DFT results

- RhCu intermetallic [#141], (101) slab, d_slab = 9.9 Å: HSE06 hybrid DFT workfunction 4.9 eV
- Y3Ru2Ni intermetallic [#123]: PET-OMat-S (machine-learned potential) bulk modulus B 98 GPa
- strontium hexafluorogermanate [#148], neutral F vacancy defect (Vac_F), supercell of 32 atoms: r2SCAN meta-GGA (remark: doubtful: the result may have an error that comes from the set-up or the analysis) average displacement of first-nearest-neighbor atoms away from the defect site -0.155 angstrom
- Ni3Sn2 intermetallic [#166], (10-11) slab, d_slab = 8.8 Å: HISS workfunction 4.5 eV
- indium aluminum gallium arsenide (In8AlGaAs10) [#8]: r2SCAN meta-GGA cell volume per atom 27 Å³ per atom
- MgTa2O6 [P42/mnm], P substituting for O (site 2 of 2), 1 in 24: AK13 total spin magnetic moment of the cell 0.998 Bohr magnetons, maximum spin magnetic moment on a single atom 0.428 Bohr magnetons
- HfZr2Zn3 [P4/mmm], (101) surface, 12.4 Å film: vdW-DF-C09 N(E) within ~0.2 eV of E_F 0.847 states/eV per atom
- Bi4SeS [#164]: r2SCAN meta-GGA a 4.193 angstrom, c 24.25 angstrom
- Rb3K2LiBi2 intermetallic [#166]: AM05 (remark: doubtful: it includes the strain energy of another functional's geometry) E_form -0.3 eV per atom
- CrB-type YGe [Cmcm], (100) surface, 10.6 Å film: r2SCAN meta-GGA N(E) within ~0.2 eV of E_F 0.651 states/eV per atom
- HgZn2S3 [Pmm2], Cd substituting for Hg, 12.5% Cd: HSE12 calculated largest E_g near the Fermi energy 2.388 eV, calculated ε(lowest unoccupied) − ε(highest occupied) 2.388 eV
- SrPtAgGa2 intermetallic [#129], (100) slab, d_slab = 4.4 Å: DFT (PBEsol) N(E) within ~0.2 eV of E_F 0.461 states/eV per atom
- Ba2Pt3PdZn4 intermetallic [#115], neutral H interstitial (H_i), supercell of 30 atoms: rMS-RPBEl N(E) within ~0.4 eV of E_F 0.344 states/eV per atom
- Pd3In intermetallic [#221]: rev-vdW-DF2 N(E) within ~0.4 eV of E_F 0.753 states/eV per atom
- LaMn2GeSi [I4mm], (100) surface, 8.0 Å film: DFT (PBEsol) surface energy 1.8 J/m2
- MgLi2SiSeS3 [#8]: PET-OMat-S (machine-learned potential) bulk modulus B 42 GPa
- CaOBr, Te replacing Br (Te_Br) in a sheet, 1 of 8 replaced: r2SCAN+rVV10 (remark: doubtful) EA 6.1 eV
- L12 Ni3Fe, Mo replacing Ni (Mo_Ni), 1 of 24 replaced: DFT (PBEsol) (remark: doubtful) a 3.504 angstrom, average nearest-neighbor distance at the 12-coordinate dopant site 2.513 angstrom, change in cell volume per atom 1.310 %
- Mg3Y3Pd2Au intermetallic [#189], (10-10) slab, d_slab = 6.4 Å: PET-MAD-S 1.6 (machine-learned potential) surface energy 1.3 J/m2
- In3Al2N3P2 [Cm], (010) surface, 7.2 Å film: DFT (PBEsol) IP 5.2 eV
- GaAl4P4As(100) surface [#44], d_slab = 5.8 Å: HSE06 hybrid DFT IP 5.9 eV
- Nb8Fe intermetallic [#69], (001) slab, d_slab = 13.6 Å: HSEsol workfunction 4.8 eV
- HfZr4Zn intermetallic [#123], (110) slab, d_slab = 6.6 Å: DFT (PBEsol) N(E) within ~0.2 eV of E_F 1.413 states/eV per atom
- Mg8AuAl2 [Immm]: r2SCAN meta-GGA N(E) within ~0.4 eV of E_F 0.312 states/eV per atom
- In5P3Sb2 [C2]: r2SCAN meta-GGA a 13.73 angstrom, lattice constant b 6.163 angstrom, c 9.713 angstrom
- NbWMo6 intermetallic [#123], neutral W-on-Mo antisite (W_Mo) (site 1 of 3), 32-atom cell, μ_i = μ_i(pure element): HSE06 hybrid DFT (remark: doubtful: it includes the strain energy of another functional's geometry) formation energy E_f -0.1 eV
- palladium cobalt germanide (PdCoGe) [#129]: DFT (PBEsol) cell volume per atom 13 Å³ per atom
- SrPt3Si2 [P63/mmc], (10-10) surface, 10.9 Å film: r2SCAN meta-GGA average nearest-neighbor distance 2.507 angstrom, film thickness t from the outermost nuclear positions 9.513 angstrom, minimum distance between any two atoms 2.240 angstrom
- β-mercuric sulfide, Pt replacing Hg (Pt_Hg), 1 of 16 replaced: DFT (PBEsol) (remark: doubtful: it includes the strain energy of another functional's geometry) substitution energy E_sub 1.4 eV
- InSbS [#8]: HSE12 electron effective mass m* 0.21 m₀
- MgIn2 [P-62m]: PET-OMAD-S (machine-learned potential) E_form 0.0 eV per atom
- indium aluminum antimonide (In3Al2Sb5) [#8], neutral In-on-Sb antisite (In_Sb) (site 3 of 3), supercell of 30 atoms: DFT (PBEsol) calculated ε(lowest unoccupied) − ε(highest occupied) 0.000 eV